Within r2SCAN on r2SCAN+rVV10 geometries, a surface Ru atom (bonded to H and 9 Ru, and to C of the adsorbate; 1.2 Å below the adsorbate-free surface's top heavy atom) beside intact adsorbed (benzene)(1,3-cyclohexadiene)ruthenium on (2×2)-O/Ru(0001) (0.25 ML, hcp hollow) (at a coverage of 0.99/nm²) is found to have a ground-state q$_{Bader}$(Ru) of 0.05 e and a Q$_{Bader}$ of Ru (final state, incl. core-hole charge) of -0.24 e. A surface Ru atom (bonded to 6 Al and 4 Ru, and to C and Ru of the adsorbate; 0.1 Å above the adsorbate-free surface's top heavy atom) beside reacted RuCp2 (split into C10H9Ru (on Al and Ru) and H (on Ru)) on bare RuAl(110) (coverage 1.00 per nm²) was studied in r2SCAN on r2SCAN+rVV10 geometries (remark: other products may be lower), where its ground-state q$_{Bader}$(Ru) equals -1.48 e and its Q$_{Bader}$ of Ru (final state, incl. core-hole charge) equals -1.34 e.